First-principles data

crystal, symmetry, system, method, remark, result
rock-salt PbSe, Fm-3m, W on Pb's site, G0W0 from r²SCAN + r²SCAN+rVV10 relaxation energies, "spin-orbit coupling matters here, and is left out; less sure for a partly filled d or f shell; a charge may not be stable; not converged with the cell's size; not checked against measurements", transition level above valence band (+4/+3) 0.48 eV
4H-carborundum, -, "vacancy-P pair (V_Si–P_Si), on a hexagonal Si lattice site and a quasi-cubic Si lattice site, respectively, total spin moment 2 μB in the -1 charge state and 1 μB in the -2 charge state", DD-r²SCAN, -, transition level above valence band (-1/-2) 2.49 eV; transition level below conduction band (-1/-2) 1.01 eV
rutile titanium(IV) oxide, -, "Cu substituting for Ti (Cu_Ti), total magnetic moment 5 μB for q = +2 and 4 μB for q = +1, metastable configuration at q = +1", HISS, the same atoms are lower as another defect; depends on the cell's size; the host itself traps this carrier about as well; this method missed its lab check, transition level above valence band (+2/+1) 0.87 eV; transition level below conduction band (+2/+1) 3.29 eV
interstitial Mn in amorphous InGaZnO4, -, "ensemble mean over amorphous models, lowest-energy site in each", PBEsol on r²SCAN geometries, not checked against measurements; a learned potential made the glass, transition level above valence band (+4/+3) 0.54 eV
interstitial Mo in amorphous ZrSiO4, -, "ensemble mean over amorphous models, lowest-energy site in each", r²SCAN, not checked against measurements; a learned potential made the glass, transition level above valence band (+5/+4) 1.62 eV; transition level above valence band (+4/+3) 2.02 eV; transition level above valence band (+3/+2) 2.08 eV; transition level above valence band (+2/+1) 3.22 eV; transition level above valence band (+1/0) 3.40 eV
zinc-blende gallium monoarsenide, -, "vacancy-Zn pair (V_Ga–Zn_Ga), spin state with total moment 1 μB for defect charge -1 and 0 μB for defect charge -2", HISS, the same atoms are lower as another defect; the spin is unsure; the pair isn't bound at some charges; this method missed its lab check, transition level above valence band (-1/-2) 0.69 eV; transition level below conduction band (-1/-2) 1.02 eV
interstitial Ni in amorphous MgAl2O4, -, "ensemble mean over amorphous models, lowest-energy site in each", r²SCAN+rVV10 on r²SCAN geometries, not checked against measurements; a learned potential made the glass, transition level above valence band (+2/+1) 1.74 eV; transition level above valence band (+1/0) 2.98 eV; transition level above valence band (0/-1) 3.97 eV
ordered PbZr0.5Ti0.5O3, No. 160, Re substituting for Ti (Re_Ti), r²SCAN with HSE06 band edges, "spin-orbit coupling matters here, and is left out; less sure for a partly filled d or f shell; a charge may not be stable; the host's gap is unsure", transition level above valence band (+3/+2) 1.78 eV; transition level below conduction band (+3/+2) 2.09 eV; transition level above valence band (+2/+1) 2.01 eV; transition level below conduction band (+2/+1) 1.87 eV; transition level above valence band (+1/0) 2.17 eV; transition level below conduction band (+1/0) 1.70 eV
corundum (aluminum(III) oxide), -, "N-Ca pair (N_O–Ca_Al), most favourable atomic arrangement for each defect charge", DD-r²SCAN, the pair may not be bound; not checked against measurements, transition level above valence band (-1/-2) 5.44 eV; pressure coefficient of the transition level's height above the valence band (-1/-2) 12 meV/GPa; pressure coefficient of the transition level's depth below the conduction band (-1/-2) 38 meV/GPa
cubic zinc monoselenide, -, Bi substituting for Se (Bi_Se), r²SCAN with HSE06 band edges, "spin-orbit coupling matters here, and is left out; the host's gap may be too narrow; this method missed its lab check", transition level above valence band (+1/0) 0.74 eV; transition level below conduction band (+1/0) 1.68 eV; transition level above valence band (0/-1) 1.31 eV; transition level below conduction band (0/-1) 1.11 eV
beta-gallium sesquioxide, No. 12, "K substituting for Ga (K_Ga), 6-fold O-coordinated Ga site, mean distance 2.00 Å, total magnetic moment 1 μB for q = +1 and 0 μB for q = 0", r²SCAN, the same atoms are lower as another defect; this method missed its lab check, transition level above valence band (+1/0) 0.33 eV; transition level below conduction band (+1/0) 2.69 eV
monoclinic hafnium(IV) oxide, -, "F-S pair (F_i–S_O), most favourable atomic arrangement for each defect charge", HSE06, not checked against measurements, transition level above valence band (+1/-1) 2.77 eV; pressure coefficient of the transition level's height above the valence band (+1/-1) -19 meV/GPa; pressure coefficient of the transition level's depth below the conduction band (+1/-1) 19 meV/GPa
ordered Mg0.75Cd0.25Te, No. 215, "In substituting for Cd (In_Cd), alloy with an ordered atomic arrangement", DD-RSH-CAM, "spin-orbit coupling matters here, and is left out; a charge may not be stable; this method missed its lab check", transition level above valence band (+1/0) 2.59 eV; transition level below conduction band (+1/0) 0.77 eV; transition level above valence band (0/-1) 2.64 eV; transition level below conduction band (0/-1) 0.71 eV
wurtzite AlN, P63mc, "S on N's site next to a vacancy of Al, net spin 2 μB at charge 0 and 1 μB at charge -1, in a metastable form at charge -1", HSE06, -, transition level above valence band (0/-1) 2.04 eV; transition level below conduction band (0/-1) 3.55 eV
Al2SbAs, P-4m2, "Sr on Al's site, an ordered alloy", r²SCAN+rVV10 with HSE06 band edges, "spin-orbit coupling matters here, and is left out; this method missed its lab check", transition level above valence band (+1/0) 0.16 eV; transition level below conduction band (+1/0) 1.17 eV; transition level above valence band (0/-1) 0.52 eV; transition level below conduction band (0/-1) 0.82 eV
tritantalum pentanitride, No. 63, "Ag substituting for Ta (Ag_Ta), 8f site, 6-fold N coordination, ⟨d⟩ = 2.09 Å", DD-RSH-CAM, less sure for a partly filled d or f shell, transition level above valence band (+2/-3) 1.53 eV; transition level below conduction band (+2/-3) 0.78 eV; transition level above valence band (-3/-4) 1.74 eV; transition level below conduction band (-3/-4) 0.57 eV